Calculated properties

According to PBE+D3, NH4Cl in P-43m has a formation energy from the elements of -0.68 eV/atom. In the lab, NH4Cl (solid, Pm-3m) shows a formation enthalpy of -314.4 kJ/mol (298 K).